CHOH* dissociation to COH* + H* at the (211) surface of iridium was studied in optB88-vdW//rev-vdW-DF2 (remark: the same calculation in rev-vdW-DF2 missed its lab check), where its activation barrier from the adsorbed reactant equals 0.44 eV.
the elementary step Mo(CH3NCH2)* → Mo* + CH3NCH2* on the Si-terminated Mo3Si(110) slab was studied in RPBE//rev-vdW-DF2, where its activation barrier from the adsorbed reactant equals 1.16 eV.
Within RPBE//rev-vdW-DF2, ZnCl2* dissociation to ZnCl* + Cl* at the (111) surface of nickel is found to have an activation barrier from the adsorbed reactant of 0.10 eV and an energy of the transition state relative to the gas-phase reactant of -0.46 eV.
Within optB88-vdW//rev-vdW-DF2, the reaction CH3Cl* → CH3* + Cl* on Si-terminated hexagonal MoSi2(10-11) (remark: the same calculation in rev-vdW-DF2 missed its lab check) is found to have an activation barrier from the adsorbed reactant of 0.97 eV and an energy of the transition state relative to the gas-phase reactant of 0.57 eV.
the reaction Al(CH3CH(CH3)O)(C2H5)* → Al(CH3CH(CH3)O)* + C2H5* on Al-terminated γ-TiAl(110) was studied in r²SCAN+rVV10//rev-vdW-DF2 (remark: the same calculation in rev-vdW-DF2 missed its lab check; the slab's lower magnetic state isn't used; the top lies below the separated reactants or products), where its activation barrier from the adsorbed reactant equals 0.90 eV.
SiI2N(C(CH3)(NCH3))(CH3)* → SiIN(C(CH3)(NCH3))(CH3)* + I* on Si-terminated RhSi(011) (MnP-type, b < a < c) was studied in optB88-vdW//rev-vdW-DF2 (remark: the same calculation in rev-vdW-DF2 missed its lab check; the saddle has no imaginary mode on a rigid slab), where its activation barrier from the adsorbed reactant equals 0.00 eV.
the C2H4_ads → CH2CH_ads + H_ads step on the Ru/Si-terminated surface of CsCl-type RuSi(110) was studied in r²SCAN+rVV10//rev-vdW-DF2 (remark: the same calculation in rev-vdW-DF2 missed its lab check), where its activation barrier from the adsorbed reactant equals 0.96 eV and its energy of the transition state relative to the gas-phase reactant equals -0.12 eV.
Within rev-vdW-DF2, SiHN(C(CH3)(NCH3))(CH3)* → Me-amd* + SiH* on the Rh(111) surface (Me-amd: N,N'-dimethylacetamidinate) (remark: this method missed its lab check) is found to have an activation barrier from the adsorbed reactant of 0.23 eV.
Within rev-vdW-DF2, the reaction HI* → H* + I* on Si-terminated TiSi(210) (axes b < c < a) (remark: this method missed its lab check; the saddle is mainly another motion than the bond's breaking) is found to have an activation barrier from the adsorbed reactant of 0.14 eV and an energy of the transition state relative to the gas-phase reactant of -0.53 eV.
the reaction PF* → F* + P* on Si-terminated CoSi2(111) was studied in r²SCAN+rVV10//rev-vdW-DF2 (remark: the same calculation in rev-vdW-DF2 missed its lab check), where its activation barrier from the adsorbed reactant equals 0.44 eV.
Within RPBE//rev-vdW-DF2, Al(CH3)2Br* dissociation to Al(CH3)2* + Br* at the (321) surface of molybdenum (remark: the barrier may be too low, as DFT didn't follow the whole path) is found to have an activation barrier from the adsorbed reactant of 0.14 eV and an energy of the transition state relative to the gas-phase reactant of -1.40 eV.
the reaction TaCp(CO)3* → TaCp(CO)2* + CO* on Al-terminated Al3Ta(110) was studied in optB88-vdW//rev-vdW-DF2 (remark: the same calculation in rev-vdW-DF2 missed its lab check), where its activation barrier from the adsorbed reactant equals 1.18 eV.
W(OH)* → W* + OH* on the W(110) surface was studied in RPBE//rev-vdW-DF2, where its activation barrier from the adsorbed reactant equals 1.07 eV.
Within rev-vdW-DF2, Al(C2H5)* → Al* + C2H5* on the Al/Sc-terminated Al3Sc(111) surface (remark: this method missed its lab check) is found to have an activation barrier from the adsorbed reactant of 1.14 eV.
Within r²SCAN+rVV10//rev-vdW-DF2, the splitting of surface-bound CoH into adsorbed cobalt and hydrogen atoms on Co(0001) (remark: the same calculation in rev-vdW-DF2 missed its lab check; the saddle is mainly another motion than the bond's breaking) is found to have an activation barrier from the adsorbed reactant of 0.11 eV.
Within RPBE//rev-vdW-DF2, CCC* → C2* + C* on Ru(10-11) is found to have an activation barrier from the adsorbed reactant of 0.87 eV.
the reaction Ti(C6H6)(NH2)* → Ti(NH2)* + C6H6* on N/Ti-terminated TiN(100) was studied in rev-vdW-DF2 (remark: this method missed its lab check), where its activation barrier from the adsorbed reactant equals 1.83 eV.
the reaction NiCp2* → Ni(Cp)* + (Cp)* on Si-terminated NiSi2(111) was studied in RPBE//rev-vdW-DF2 (remark: DFT didn't follow the whole path), where its activation barrier from the adsorbed reactant equals 0.68 eV and its energy of the transition state relative to the gas-phase reactant equals 0.57 eV.
Within RPBE//rev-vdW-DF2, the reaction cyclo[CH2CH2CH2CH2CH2CH]* → cyclo[CH2CH2CH2CH2CHCH]* + H* on Si-terminated tetragonal WSi2(112) is found to have an activation barrier from the adsorbed reactant of 1.79 eV.
the reaction cyclo[CH(SiCl2)CHCHCHCH]* → cyclo[CH(SiCl)CHCHCHCH]* + Cl* on Si-terminated ZrSi2(021) (axes c < a < b) was studied in optB88-vdW//rev-vdW-DF2 (remark: the same calculation in rev-vdW-DF2 missed its lab check), where its activation barrier from the adsorbed reactant equals 0.63 eV.
Within RPBE//rev-vdW-DF2, the reaction Al(N(CH3)2)(acac)* → Al(N(CH3)2)* + acac* on Al/Co-terminated CoAl(110) (acac: acetylacetonate) (remark: DFT didn't follow the whole path) is found to have an activation barrier from the adsorbed reactant of 1.61 eV.
Within RPBE//rev-vdW-DF2, the formation of 2 boron adatoms from adsorbed B2 on silicon-terminated IrSi(011) in the b < a < c cell setting is found to have an activation barrier from the adsorbed reactant of 1.38 eV.
the reaction Al(dmap)I2* → AlI2* + dmap* on Al/Ni-terminated NiAl(110) (dmap: 1-dimethylamino-2-propoxide) was studied in optB88-vdW//rev-vdW-DF2 (remark: the same calculation in rev-vdW-DF2 missed its lab check; a bond is so stretched that an adsorbate may be little more than its pieces; the barrier may be far too high, as the path may not begin at the reactant's lowest pose; DFT didn't follow the whole path), where its activation barrier from the adsorbed reactant equals 0.95 eV.
Within r²SCAN+rVV10//rev-vdW-DF2, the reaction Si2H6* → SiH3SiH2* + H* on Si-terminated C54-TiSi2(111) precovered with 10.3 Cl per nm² (1.36 nm² cell) (remark: the same calculation in rev-vdW-DF2 missed its lab check on clean surfaces' barriers; the surface itself rearranges; the layer rearranges into a lower form than its reference; an adsorbed state may be short-lived; it may split as it lands; the layer has a lower arrangement that the search missed; the barrier may be too high, as the path starts above the reactants' lowest state; counts from the reactant's rearranged layer; the top may be too high, as its layer is in a higher form than the reactant's; may include a further rebuilding of the surface) is found to have an activation barrier from the adsorbed reactant of 1.64 eV.
Within rev-vdW-DF2, the formation of Al(CH3CH(CH2)CH3)2* and F* from Al(CH3CH(CH2)CH3)2F* on the Al3Ti(110) slab terminated by Al atoms (remark: this method missed its lab check; only an estimate, as no saddle converged) is found to have an activation barrier from the adsorbed reactant of 0.51 eV and an energy of the transition state relative to the gas-phase reactant of -1.08 eV.
the reaction AlH2(CH3)* → AlH2* + CH3* on Al-terminated θ-CuAl2(001) was studied in r²SCAN+rVV10//rev-vdW-DF2 (remark: the same calculation in rev-vdW-DF2 missed its lab check), where its activation barrier from the adsorbed reactant equals 0.51 eV and its energy of the transition state relative to the gas-phase reactant equals -1.64 eV.
Within optB88-vdW//rev-vdW-DF2, the decomposition step of surface-bound cyclic CCCH2CHCCCHCH to cyclic CCCHCHCCCHCH plus adsorbed H on Al/Ir-terminated IrAl(110) (remark: the same calculation in rev-vdW-DF2 missed its lab check) is found to have an activation barrier from the adsorbed reactant of 1.25 eV.
the decomposition of adsorbed CH2N to adsorbed HCN and adsorbed H on the nitrogen-terminated (10-11) face of ε-TaN was studied in rev-vdW-DF2 (remark: this method missed its lab check), where its activation barrier from the adsorbed reactant equals 0.63 eV.
Within RPBE//rev-vdW-DF2, the reaction AlFI3* → AlI3* + F* on Al/Rh-terminated RhAl(110) (remark: an adsorbate has partly split; only an estimate, as no saddle converged; further bonds break past the saddle) is found to have an activation barrier from the adsorbed reactant of 1.31 eV.
Within RPBE//rev-vdW-DF2, the reaction Hacac* → acac* + H* on Al-terminated RuAl(100) (Hacac: acetylacetone (enol), acac: acetylacetonate) is found to have an activation barrier from the adsorbed reactant of 1.17 eV and an energy of the transition state relative to the gas-phase reactant of -0.17 eV.